Computed values

compound  space group  system  functional  remark  result  measured
Al1 Cu1 Se4 Sn1  I-4, tetragonal  +1% (001) biaxial strain  HSE06 hybrid DFT  -  a 5.717 Å; unit cell dimension c 11.00 Å; theoretical density 4.850 g/cm3; mean NN distance 2.438 Å; shortest bond length from Al to its first coordination sphere 2.409 Å; longest Al–neighbour distance in the first coordination sphere 2.409 Å  -
Ge1 Si11  Pmm2, orthorhombic  -  r2SCAN meta-GGA  doubtful  me* 0.26 m_0  -
ordered Mg0.2Zn0.8Se0.8Te0.2  Cm, monoclinic  -  DFT (PBEsol)  without LO-TO splitting  top zone-centre optical mode 289 cm^-1  -
Pt1 S2 Se1 Sn1 Te1  C2/m, monoclinic  +2.4% uniaxial strain parallel to [010]  rVV10  -  lowest q = 0 optical phonon frequency ν_opt (minus sign if imaginary) 60.98 cm^-1  -
Cu1 Li5 O4  C2/m, monoclinic  -  r2SCAN-L  -  formation energy per atom -1.71 eV atom⁻¹  -
Ca2 La1 Nb1 O6  R3, rhombohedral  -1% (0001) biaxial strain  r2SCAN meta-GGA  -  static k value 20.4  unstrained Ca2 La1 Nb1 O6 (P21/c): static permittivity 20.6 (ceramic, at 9.4 GHz)
Ni2 Zn3 Zr1  P6/mmm, hexagonal  -  DFT (PBEsol)  -  incompressibility 151 GPa  -
ZrAu4Ag  C2/m  -  DFT (PBEsol)  -  ⟨d⟩ from the Zr site to its 10 NNs 2.877 Å  -
ordered Sr0.5Ca0.5Cd  Fm-3m, cubic  -  PET-MAD-S 1.6 (machine-learned potential)  -  formation energy per atom -0.34 eV atom⁻¹  -
chalcopyrite ZnSiAs2  I-42d, tetragonal  -  SevenNet-l3i5 (machine-learned potential)  -  formation energy per atom -0.20 eV atom⁻¹  formation enthalpy -92.9 kJ/mol
ordered Hg0.6Cd0.4Se  R3m, rhombohedral  -  DFT (PBEsol)  -  lowest q = 0 optical phonon frequency ν_opt (minus sign if imaginary) 18.15 cm^-1  -
Sc3GaN4  Pmmn  -  HSE06 hybrid DFT  -  theoretical smallest direct gap 1.536 eV  -
ordered Hf1.5Zr0.5Mo3Cr  R3m, rhombohedral  -  MACE-MPA-0 (machine-learned potential)  without LO-TO splitting  top zone-centre optical mode 235 cm^-1  -
Al6 As1 Sb5  P3m1, trigonal  -  DFT (PBEsol)  -  incompressibility 56 GPa  -
Ag1 Cu2 I4  P-42m, tetragonal  -2.4% (001) biaxial strain  r2SCAN meta-GGA  -  average volume per atom 32.1 Å³/atom  -
Ni3Sn-type La3Al  P63/mmc  -  DFT-LDA  -  electronic DOS in a window of about ±0.2 eV centered on the Fermi energy 1.208 states/eV per atom  -
Ni3Sn-type Ni3In  -  -0.8% uniaxial strain parallel to [1-100]  WC  -  magnetic moment 0.13 μ_B/atom  -
Ge2 Mo5 Ti1  P-4m2, tetragonal  -  DFT (PBEsol)  -  electrical resistivity at 300 K 25.8 μΩ cm  -
VTiCN  R3m  -  rev-vdW-DF2  -  basal-plane ρλ 8.116 10⁻¹⁶ Ω m²; ρ × λ parallel to the c axis 14.35 10⁻¹⁶ Ω m²  -
Hf1 In2 Zn1  P4/mmm, tetragonal  -  WC  -  electronic DOS in a window of about ±0.2 eV centered on the Fermi energy 0.340 states/eV per atom; Voigt–Reuss–Hill shear modulus 53.44 GPa; Young's modulus E in the Hill approximation 136.1 GPa; second-order elastic constant C11 166.7 GPa; second-order elastic constant C12 67.33 GPa; second-order elastic constant C13 67.93 GPa  -
ordered Mg0.25Zn0.75S0.5Te0.5  C2, monoclinic  -0.8% uniaxial strain parallel to [100]  GW (G₀W₀@r2SCAN)  -  theoretical smallest direct gap 2.960 eV  -
Al3 Cu2 Ni1  P-3m1, trigonal  -  HSE06 hybrid DFT  doubtful: it includes the strain energy of another functional's geometry  formation energy per atom -0.39 eV atom⁻¹  -
In4BiSb3S12  Pm  -  HSE06 hybrid DFT  doubtful: it includes the strain energy of another functional's geometry  energy relative to the composition-weighted average of InSbS3 and InBiS3 in their Pnma forms 1.023 meV/atom  -
Ag1 As1 Sr2  R-3m, rhombohedral  -  HSE06 hybrid DFT  -  average volume per atom 35.2 Å³/atom  -
WTi2VC4  Pmm2  -  r2SCAN meta-GGA  -  theoretical density 7.618 g/cm3; mean NN distance 2.136 Å; a 2.954 Å; lattice parameter b 5.440 Å; unit cell dimension c 5.135 Å; ⟨d⟩ from the Ti site to its 6 NNs 2.219 Å  -
Hf3 S3 Se1 Te2  P31m, trigonal  -  rev-vdW-DF2  -  theoretical smallest direct gap 0.972 eV  -
K1 Rb1 Se1  P4/nmm, tetragonal  -  HSE06 hybrid DFT  -  formation energy per atom -1.15 eV atom⁻¹  -
Bi2 Ga7 P3 Sb2  R3m, rhombohedral  -  r2SCAN0+SOC  -  theoretical energy gap 0.40 eV  -
As1 Pd1 Sr1  P6_3/mmc, hexagonal  -  TM  -  theoretical energy gap 0.00 eV  -
Pb1 S3 Te1 Zn3  Pm, monoclinic  -  DFT (PBEsol)  -  formation energy per atom -0.53 eV atom⁻¹  -
Ag1 Hf1 Zr1  P4/nmm, tetragonal  -  r2SCAN meta-GGA  -  theoretical density 10.05 g/cm3; mean NN distance 2.941 Å; a 3.367 Å; unit cell dimension c 11.00 Å; ⟨d⟩ from the Zr site to its 14 NNs 3.336 Å  -
tetragonal SiS2  -  +0.75% uniaxial strain parallel to [110]  AM05  -  theoretical smallest direct gap 3.261 eV  -